We ran one-shot HSE06 on r²SCAN+rVV10 orbitals and geometries on a suspended 8-cation-layer-thick membrane cut parallel to the (100) plane of polar orthorhombic HfO2 (Pmn2_1) (indices for (a, b, c) = (3.4, 5.1, 3.8) Å, 2 H2O(ads) per 39 Å² on each side) (remark: not checked against measurements) and found that its E_rel w.r.t. monoclinic P21/c bulk and H2O(g) at 0 K is 217.2 meV per cation and its ΔE_bulk of the parent phase relative to the m-phase (P21/c) is 136.2 meV per cation.